C3 Co6 In1 Mg2 Ru3 [C2/m] | PET-OMat-S (machine-learned potential) | shear modulus (VRH average): 112.8 GPa | isotropic Young's modulus in the Voigt–Reuss–Hill (VRH) scheme: 282.8 GPa | highest phonon frequency at q = 0 for the cell used in the calculation: 737.6 cm-1 | mixing energy relative to MgRuCo$_{2}$C and InRuCo$_{2}$C in the P4/mmm structure: -5.443 meV/atom | Hill-averaged Poisson ratio: 0.253 | polycrystalline longitudinal sound velocity: 6.531 km/s
Co1 Fe2 Ni3(10$\bar{1}$0) surface [P$\bar{3}$m1], 6.4 Å film | DFT-HSE06 (remark: doubtful: the cells may be in different spin or electronic states, so their differences needn't come from the stated change) | total magnetic moment per atom: 1.79 Bohr magnetons per atom
Si2C [Cm], N substituting for C (site 3 of 4), 8.33% N | DFT-r2SCAN | electronic DOS in a window of about ±0.4 eV centered on the Fermi energy: 0.135 states/eV per atom
Cu2 Ge1 Se1 Te2(100) surface [Imm2], 8.5 Å film | SCAN+rVV10 (remark: doubtful: it includes the strain energy of another functional's geometry) | surface energy σ: 0.48 J m⁻²